First-principles data

Within r²SCAN on r²SCAN+rVV10 geometries, a C atom (in C2H5S; bonded to 3 H and C) of the adsorbed product of the step OH* + EtSH → SEt* + H2O on surface-hydroxylated bixbyite-structured In2O3(111) bearing 3.4 bridge-bonded OH per nm² (coverage 0.56 per nm²) (remark: the product may have lower forms) is found to have a Bader charge of C (ground state) of 0.03 e, a Bader charge of C (with the core hole, counting its charge) of -1.10 e and an adsorbate's gain of Bader electrons with the core hole (which overstates the charge transfer) of 0.18.